Computed values

Task: estimate the BEEF-vdW result for NiRhCo8 [#83].
Answer: DOS near EF (about ±0.4 eV) 1.182 states/eV per atom, spin polarisation near the Fermi level -67.90 %, highest spin moment of any atom 1.751 μ_B and mixing enthalpy with respect to I4/m RhCo4 and I4/m NiCo4 2.788 meV per atom